Calculated properties

tetragonal InBi (102)/monoclinic Nb2O5 (100) interface by r²SCAN+rVV10 with HSE06 band edges (remark: this method failed a lab check: a barrier's change between two metals on one substrate) => barrier height ΦBn 0.18 eV, barrier height ΦBp 3.92 eV
P3121 GeO2(10-11) on I4/mmm Sr4P2O(001) by r²SCAN+rVV10 => work of interfacial separation 1.69 J/m², shortest interatomic distance across the interface 2.26 Å, interfacial dipole shift 1.75 eV
GaPSb (Sb content 12.5%)–AlAsP (P content 75%) heterointerface, strained to AlAs0.25P0.75 (110) by HSE06 + spin-orbit coupling => CBO (AlAs0.25P0.75 − GaP0.875Sb0.125) -0.498 eV, VBO (GaP0.875Sb0.125 − AlAs0.25P0.75) 0.804 eV, computed band gap Eg of GaP0.875Sb0.125 1.811 eV, computed band gap Eg of AlAs0.25P0.75 2.117 eV
tetragonal CuAlS2 (110) on top of eulytite-type Bi4Ge3O12 (110) by r²SCAN+rVV10 with HSE06 band edges => VBO (CuAlS2 − Bi4Ge3O12) 2.25 eV
K (110) coating on LaB6 (111) by r²SCAN+rVV10 => work of separation (WoS) 0.77 J/m², effective work of adhesion min(W_sep, 2γ_metal) 0.26 J/m², contact angle 0 deg, interfacial spacing d 2.47 Å
tetragonal ZnSiAs2 (110) on top of cubic GaAs (110) by r²SCAN+rVV10 with HSE06 band edges (remark: not checked against measurements) => VBO (ZnSiAs2 − GaAs) -0.16 eV, CBO (ZnSiAs2 − GaAs) 0.22 eV
GaS/ZrS3 van der Waals heterostructure by r²SCAN+rVV10 => interlayer binding energy 14.73 meV/Å^2, vdW gap width 3.402 Å, dipole-induced potential step at the interface -0.007 eV
I-43m Ca4Al6O13(100) on Fd-3m Ge(100) by r²SCAN+rVV10 => work of interfacial separation 0.87 J/m², shortest interatomic distance across the interface 1.84 Å, interfacial dipole shift -2.02 eV
film of Er5Si3 on Si (100), with C segregated at the interface by r²SCAN with HSE06 band edges (remark: this method failed its lab check; 4f levels left out) => barrier height ΦBn 0.22 eV, barrier height ΦBp 0.90 eV
tetragonal CuMnAs (100) deposited on monoclinic InNbO4 (11-1) by r²SCAN+rVV10 => shortest interatomic distance across the interface 2.04 Å, interfacial dipole shift 0.05 eV
β-AlIn0.5Ga0.5O3–β-(Al0.125Ga0.875)2O3 heterointerface, strained to β-Ga2O3 (010) by a dielectric-dependent hybrid + spin-orbit coupling (remark: this method failed a lab check: barrier for holes) => VBO (β-AlIn0.5Ga0.5O3 − β-(Al0.125Ga0.875)2O3) -0.090 eV
P-6c2 BaTiSi3O9(0001) on I41/amd ScPO4(100) by r²SCAN+rVV10 with HSE06 band edges => VBO (BaTiSi3O9 − ScPO4) 1.06 eV, CBO (BaTiSi3O9 − ScPO4) -0.58 eV
orthorhombic GeS (100) deposited on monoclinic La2Si2O7 (001) by r²SCAN+rVV10 => work of interfacial separation 0.60 J/m², shortest interatomic distance across the interface 1.96 Å, interfacial dipole shift 1.39 eV
Ba0.5Sr0.5HfO3/BiScO3 on BaSnO3(001) by a dielectric-dependent hybrid + spin-orbit coupling => VBO (Ba0.5Sr0.5HfO3 − BiScO3) -1.001 eV, computed band gap Eg of Ba0.5Sr0.5HfO3 6.001 eV, computed band gap Eg of BiScO3 3.422 eV
δ-Ni2Si (001) deposited on trigonal GaAsO4 (01-12) by r²SCAN+rVV10 => shortest interatomic distance across the interface 1.72 Å, interfacial dipole shift -0.44 eV
tetragonal Cr5B3 (101) deposited on hexagonal TaSi2 (0001) by r²SCAN+rVV10 => work of interfacial separation 4.91 J/m², shortest interatomic distance across the interface 2.08 Å, contact potential difference Φ(Cr5B3) − Φ(TaSi2) 0.27 eV